| crystal | symmetry | case | functional | remark | phonon frequency f_50 at 50% of the accumulated κ_ph [THz] | mean free path below which phonons carry 50% of the heat [nm] |
|---|---|---|---|---|---|---|
| 4H-SiC | P6_3mc | Mo atom occupying a Si lattice site, 4H, Si(k) site, neutral charge state, 2 unpaired electrons, defect concentration 1×10²⁰ cm⁻³, 300 K, RTA | PBEsol (partly with r2SCAN force constants) + T-matrix and Boltzmann transport | the same calculation in r2SCAN missed its lab check; leaves out scattering by the defect's spin or reorientation; from a small supercell, whose images affect the defect strongly | 2.6 | 510 |